With r2SCAN meta-GGA, we obtain for RhAg24Sn7 (space group Imm2) a net magnetic moment of 0.00 μB per atom. With r2SCAN meta-GGA, we obtain for Li2Mg6Cu (space group P-3m1) a net magnetic moment of 0.00 μB per atom. With r2SCAN meta-GGA, we obtain for TiPd2Be (space group P4/mmm) a density of 8.46 g/cm³, an energy above competing phases of 0 meV/atom, a cohesive energy of 4.75 eV/atom and a states at Fermi level of 0.44 per eV per atom. With DD-r2SCANH with spin-orbit coupling, we obtain for SbS2 (space group C2/m) a computed band gap of 1.73 eV. With r2SCAN+rVV10, we obtain for Ag2CuSbS4 (space group I-4) a formation energy of -0.21 eV per atom. With r2SCAN+rVV10, we obtain for MgC20N2F28(011) surface (space group P-1) a surface energy of 0.11 J/m². Calculations on Fe3TiO6 (space group P1) with r2SCAN+U yield a bulk modulus of 195 GPa. Calculations on Nb2BS (space group P63/mmc) with r2SCAN meta-GGA yield a volume of 14.2 Å³ per atom.